DFT results

DFT (PBEsol) gives a (110)-oriented CrMn2Ga surface in P4/mmm (8.0 Å thick) (remark: doubtful) a magnetization M of 0.54 μB per atom.

HISS+SOC gives a (001)-oriented Bi3GaO6 surface in P2_1/c (4.1 Å thick) (remark: doubtful: the cell's symmetry or starting geometry may have kept it from a lower structure) a computed direct gap Eg,dir of 2.680 eV.

HISS gives Zr3Au2Al in Fd-3m a computed energy of the lowest unoccupied state relative to the highest occupied state of 0.000 eV.

DFT (PBEsol) predicts that Sc3MnC3 in Cmcm has a lowest zone-center optical phonon frequency (negative if imaginary) of 149.7 cm⁻¹.

HSE06 hybrid DFT gives Hf2Zr10AlGaSb4 in Imm2 an E_f of -0.73 eV atom⁻¹.

r2SCAN+rVV10 predicts that a (11-20)-oriented Ni2CuAl5 surface in R3m (5.6 Å thick) has a surface energy σ of 1.57 J m⁻².

r2SCAN meta-GGA gives Ca3PClBr2 in P4/mmm a cell volume per atom of 28.1 Å3/atom.

r2SCAN meta-GGA predicts that the (110) surface of MgZr2Rh in P4mm (4.6 Å film) has a surface energy σ of 1.53 J m⁻².

r2SCAN meta-GGA predicts that a (11-20)-oriented SrCuO6I surface in P312 (10.3 Å thick) has a conduction band minimum below the vacuum level of 5.75 eV.

HSE06 hybrid DFT gives CeCoGeH in P4/nmm a computed band-gap energy of 0.00 eV.

r2SCAN-L predicts that Ca2LaIr in Pnma (remark: doubtful: it includes the strain energy of another functional's geometry) has an E_f of -0.44 eV atom⁻¹.

r2SCAN meta-GGA gives the neutral V_Sc defect (next to 2 Sb and 4 Te) in Sc5SbTe4 in I4/m (30-atom simulation cell) a mean outward NN displacement Δr around the defect of -0.023 Å and a maximum host-atom displacement Δr_max of 0.045 Å.

HSE06 hybrid DFT gives a (11-20)-oriented ordered In0.2Ga0.8P surface in R3m (3.9 Å thick) an ionisation energy of 6.05 eV.

HSE06 hybrid DFT gives a (11-20)-oriented TaWC2 surface in P-6m2 (7.4 Å thick) a DOS near EF (about ±0.2 eV) of 0.373 states/eV per atom.

HSE06 hybrid DFT predicts that the Cu_Zn defect (site 3 of 4) in ordered ZnS0.5Se0.5 in Pmc2_1 (1/16 substitution) has a computed largest eigenvalue gap in the neighborhood of the Fermi level of 2.197 eV and a computed energy of the lowest unoccupied state relative to the highest occupied state of 0.000 eV.

r2SCAN+D3(BJ)-ATM gives a (11-20)-oriented Y3ScC2Se2 surface in P3m1 (3.7 Å thick) a conduction band minimum below the vacuum level of 2.18 eV.

DFT (PBEsol) gives the (10-10) surface of CrRh2 in P63/mmc (9.2 Å film) (remark: doubtful) a magnetization M of 0.11 μB per atom.

HISS gives the (100) surface of BaCuCrAs2 in I-4m2 (8.1 Å film) (remark: doubtful: it includes the strain energy of another functional's geometry) a surface energy σ of 0.87 J m⁻².

DFT (PBEsol) predicts that a neutral Ba vacancy in BaRh2Zn2 in I4/mmm (25-atom cell) has a DOS near EF (about ±0.4 eV) of 0.648 states/eV per atom.

rMS-RPBEl predicts that the neutral Ti_Na defect in disodium hexafluorotitanate in P-31m (27-atom simulation cell) has a total magnetic moment per cell of 3 Bohr magnetons and a largest single-site spin moment (m_max) of 1.055 Bohr magnetons.

r2SCAN meta-GGA gives Hf4Co2SnSb in P-1 an average bond length from Sb to its 9 closest atoms of 2.908 Å.

HSE06 hybrid DFT predicts that the Au_Pd defect (site 2 of 2) in Pd2Al in Pnma (1/16 substitution) has a DOS near EF (about ±0.4 eV) of 0.277 states/eV per atom.

r2SCAN meta-GGA gives the Al_Rh defect in CaRhN in P4_2/mmc (1/8 substitution) a DOS near EF (about ±0.4 eV) of 0.412 states/eV per atom.

DFT (PBEsol) gives Zr2Si in P31m a DOS near EF (about ±0.4 eV) of 0.835 states/eV per atom.